DFT results

compound & symmetry & theory & calculated band gap [eV] \\
\hline
FeCu₂K₃F₉ & #164 & HSE06 hybrid DFT & 0.17 \\
InHg₂RbTe₄ & #23 & HSE06 hybrid DFT & 1.94 \\